DFT results

Task: estimate the harmonic transition-state theory on RPBE//rev-vdW-DF2 result for MoO$_{2}$Cl$_{2}$(ads) → MoOCl$_{2}$(ads) + O(ads) on Mo(110) at a Cl precoverage of 8.0 nm⁻² (surface cell area 1.12 nm²) (remark: the saddle has no imaginary mode on a rigid slab; the layer rearranges into a higher form than its reference, and a lower one may exist; may be too fast, as any rise to the separated fragments isn't counted).
Answer: base-10 logarithm of the reaction probability per incident gas molecule at 300 °C, if not blocked by the layer -22.8

Q: What does DD-PBE0 give for a +2 charged peroxide defect (self-trapped holes) in amorphous indium gallium zinc oxide (In:Ga:Zn = 5:1:6) (localized within a few Å of a VBM O site, initially with d(O–Zn) = 1.96, 1.98, 2.00 Å and d(O–In) = 2.15 Å) (remark: a learned potential made the glass; not checked against measurements, and a related check on crystals missed; one site in one model)?
A: The transition level ε(2+/0) measured down from the CBM is 1.75 eV and the transition level ε(2+/0) measured from the VBM is 1.22 eV.

Task: estimate the r2SCAN ΔSCF on r2SCAN+rVV10 geometries result for a surface Hf atom (bonded to 6 O, and to 2 O of the adsorbate; 3.1 Å below the adsorbate-free surface's top heavy atom) beside reacted tBuCOOH (split into C5H9O2 (on Hf) and H (on O)) on a-HfO$_{2}$ (6.7 OH/nm²) (surface concentration Γ = 0.84 nm⁻²) (remark: its lab check passed, but had no case like this; one small patch, and a learned potential made the glass; its calibration, in a metal, may not carry over; other products may be lower; less sure for a transition metal in a compound).
Answer: Hf 4f7/2 XPS peak position on a binding-energy scale zeroed at the adsorbate-free surface's vacuum level and calibrated with one measured line 20.94 eV

Task: estimate the DFT (r2SCAN) result for an O atom (neighbours Ga at 1.84 Å (which has 4 O), Zn at 1.86 Å (3 O), Zn at 1.95 Å (4 O); 3.68 Å from the defect) at an O vacancy holding one H (charge 0; as H on metal; the missing O was bonded to 1 In, 1 Ga and 2 Zn; nearest metals Ga at 1.8 Å, Zn at 2.3 Å, In at 2.5 Å, Zn at 2.5 Å and Ga at 3.4 Å) in In-Ga-Zn oxide (amorphous, 1:1:2 metal atomic ratio) (remark: a learned potential made the glass; this form is never the stable one in HSE06).
Answer: s-like net spin within the atom's PAW radius 0.005 electrons and atomic p spin population (PAW sphere) 0.073 electrons

Task: estimate the r2SCAN ΔSCF on r2SCAN+rVV10 geometries result for a B atom (in BCl2; bonded to 2 Cl, and to 3 Ru of the surface) of reacted BCl3 (split into BCl2 (on Ru) and Cl (on Ru)) on clean Ru(0001) (surface concentration Γ = 0.99 nm⁻²) (remark: not checked against measurements; other products may be lower).
Answer: E$_{B}$(B 1s) + Φ(adsorbate-free surface) − E$_{B}$(B 1s of B bonded to 3 Cl in gas-phase BCl$_{3}$) -4.90 eV, initial-state (IS) shift of the B 1s core-electron binding energy from that of B attached to 3 Cl in gaseous BCl$_{3}$, corrected by adding the adsorbate-free surface's work function -1.33 eV and final-state (FS) term of the B 1s CLS (ref. B bound to 3 Cl in BCl$_{3}$ gas, adsorbate-free surface WF added) -3.57 eV

Task: estimate the HSE06 on r2SCAN geometries result for a Zn atom (bonded to 4 O and 2 H; to 4 O without the defect; 1.79 Å from the defect) at an O vacancy holding two H (charge 0; as two H on metals; the missing O was bonded to 2 Ga and 1 Zn; nearest metals Zn at 1.9 Å, Ga at 1.9 Å, Ga at 2.1 Å, Ga at 3.0 Å and Ga at 3.1 Å) in In-Ga-Zn oxide (amorphous, 1:1:4 metal atomic ratio) (remark: such values missed their lab check; a learned potential made the glass; includes a lasting rearrangement of the glass).
Answer: ⁶⁷Zn quadrupole coupling C_Q (eQV_zz/h) 11.1 MHz

Task: estimate the r2SCAN ΔSCF result for a Ga atom (with a share of the trapped electrons; neighbours O at 1.94, 2.00, 2.01 and 2.25 Å; nearest metal Ga at 3.10 Å; 1.8 Å from the defect) at an O vacancy (charge 0; the missing O was bonded to 1 In, 1 Ga and 1 Zn; nearest metals Ga at 1.8 Å, In at 2.1 Å, Zn at 2.4 Å, Ga at 2.8 Å and Ga at 3.2 Å) in non-crystalline InGaZnO$_{4}$ (remark: not checked against measurements; a learned potential made the glass; it may ionize in a larger cell).
Answer: Ga 2p core-level binding energy shift relative to the Ga average in the defect-free film -0.45 eV

Task: estimate the B3LYP-D4/C-PCM result for the second intermediate in the aqueous cleavage of the Si-O bond of SiF3-OSO2OH (a cluster model of SiO2 in sulfuric acid) by HF2⁻ (3 further explicit waters, etchant at 1 mol/L, associative path; at this point: adduct).
Answer: Si-O bond distance (bond to the leaving group) 1.833 Å

Task: estimate the DFT (r2SCAN) result for polar orthorhombic (space group No. 29) HfO$_{2}$ co-substituted with Gd (6.25% of cation sites) and Sc (6.25% of cation sites) plus compensating O-site vacancies (3.12% of O sites) (unstressed, one Hf$_{28}$Gd$_{2}$Sc$_{2}$O$_{62}$ special quasi-random structure, single-domain, long axis labelled 1, positive 3 along the polarization relative to the fluorite parent phase) (remark: not checked against measurements).
Answer: C$_{11}$ 358 GPa, C$_{22}$ 380 GPa, C$_{33}$ 389 GPa, C$_{23}$ 129 GPa, C$_{13}$ 113 GPa and C$_{12}$ 140 GPa

Q: What does r2SCAN on r2SCAN+rVV10 geometries give for Si in place of Hf paired with a vacancy of O at the 180° domain wall on (010) in polar orthorhombic (Pca21) HfO2 (with the tetragonal pattern reversed and the polar layers in register, which is locally Pbca, charge 0, defect at (0, 0, 0) and (0.25, -0.25, 0.25) of the non-polar parent's cell, 3-fold O site, one defect per 53 Å² of wall) (remark: not checked against measurements)?
A: The trapping energy of the defect at the domain wall, positive if attractive is -0.021 eV and the absolute difference in defect energy between the two domains is 0.000 eV.

Q: What does rev-vdW-DF2 give for BC adsorbed at the Al-terminated γ-TiAl(110) surface?
A: The q$_{ads}$ (Bader) is -3.07 e, the ΔWF on adsorption, 1.37 nm² per adsorbate is 0.00 eV and the top harmonic vibrational frequency of the adsorbed species is 871 cm⁻¹.

Task: estimate the r2SCAN+rVV10//rev-vdW-DF2 result for the reaction Rh(acac)3* → Rh(acac)2* + acac* on Si-terminated MnP-type RhSi(011) (axes b < a < c) precovered with 2.5 N(CH3)2 per nm² (1.58 nm² cell, acac: acetylacetonate) (remark: the same calculation in rev-vdW-DF2 missed its lab check on clean surfaces' barriers; a lower path may have been missed; any barrier to entering the layer is left out).
Answer: energy of the activated complex relative to the reactant in the gas phase -0.38 eV